Computed values

ωB97M-V/SMD//B3LYP-D4 with no outer waters and a literature proton hydration energy gives the reaction [Cr(C₂H₆O₇P₂)(H₂O)₄]⁺(aq) ⇌ [Cr(C₂H₅O₇P₂)(H₂O)₄](aq) + H⁺(aq) (ligand, in any protonation state: 1-hydroxyethane-1,1-diphosphonate) (remark: this method missed its lab check; the method's mean absolute error on like measurements is 4.1 log units) a pKa at 25 °C of -1.1 and a standard Gibbs energy of reaction at 25 °C of -6.0 kJ/mol.
harmonic transition-state theory on RPBE//rev-vdW-DF2 gives the reaction AlH(CH₃)₂* + Ti(CH₃)Cl₃* → AlH(CH₃)₂Cl* + Ti(CH₃)Cl₂* on the Al-terminated Al₃Ti(110) surface a log10 of the forward rate constant in s⁻¹ (200 °C, per site at unit coverages) of 6.7, a log10 of the forward rate constant in s⁻¹ (300 °C, per site at unit coverages) of 7.8, a log10 of the forward rate constant in s⁻¹ (400 °C, per site at unit coverages) of 8.7 and a log10 of the backward rate constant in s⁻¹ (300 °C, per site at unit coverages) of 9.8.
PBEsol + Kubo-Greenwood predicts that randomly distributed substitutional Ru on Cu sites in cubic Cu (copper) [Fm-3m] (12.0 defects per 100 lattice sites, static lattice, directionally averaged) has a residual resistivity of 109 μΩ cm and a residual resistivity per defect concentration of 9.1 μΩ cm per % of sites.
BEEF-vdW on rescaled rev-vdW-DF2 geometries gives diffusion of subsurface P toward the Rh(100) surface (1.7 P atoms/nm², from the most stable site 2.15–4.3 Å below the surface to the most stable surface site) (remark: not checked against measurements; a host atom moved far off its site; the saddle leads to a state with a displaced host atom) an overall barrier (without zero-point energy) of 0.44 eV.
DFT (r2SCAN) gives a Si dangling bond (backed by one Ge, one O and one Si) with added Cl near the interface of HfO2/SiO2 on Si0.5Ge0.5(001) strained to Si (0.4 Å into the Si0.5Ge0.5 from interface 4, the lower (001) face of Si0.5Ge0.5 against SiO2) (remark: one site in one model; shallow levels aren't counted; a lower structure may be missing) a stable charge across the gap of Si0.5Ge0.5 of 0.00 e.
ωB97M-V//ωB97X-D3(BJ) gives gaseous Mo(BCl2O)Cl4 a ground-state spin multiplicity of 2.
rev-vdW-DF2 gives the reaction cyclo[CH(SiCl₂)CHCHCHCH]* → cyclo[CH(SiCl)CHCHCHCH]* + Cl* on Si-terminated Mo₅Si₃(110) (remark: the barrier may be too low, as DFT didn't follow the whole path) a Cl-Si distance in the transition state (breaking bond) of 2.60 Å, a magnitude of the transition state's imaginary frequency (rigid slab) of 32 cm-1, a net Bader charge on the adsorbate in the transition state of -1.63 e and a zero-point correction to the forward barrier of -0.02 eV.
DFT (r2SCAN) gives an additional N atom in a-Ru₈₀P₂₀ (averaged over cells) (remark: not checked against measurements; a learned potential made the glass) a zero-point correction to the solution energy at the most stable site (from N2 gas) of 0.03 eV, a zero-point correction to the activation energy of permeation (from N2 gas) of 0.01 eV and a zero-point correction to the activation energy of diffusion of -0.02 eV.